Computed values

A (010)-oriented surface of TiGeSi (C2/c, no. 15) (12.5 Å thick layer) was studied in MACE-MPA-0 (machine-learned potential), where its surface energy equals 1.45 J/m².
Within PBE, neutral Ti on the Hf site in Hf2ZrTiO8 (C2/m, no. 12) (relative to the pure elements, supercell of 36 atoms) (remark: doubtful) is found to have a defect formation energy of 1.53 eV.
NaBiSe2 (Fd-3m) was studied in PBE0, where its calculated band gap equals 2.67 eV.
A (11-20)-oriented surface of 2H-aluminium phosphide (5.8 Å thick layer) was studied in WC (remark: doubtful: it includes the strain energy of another functional's geometry), where its surface energy equals 0.97 J/m².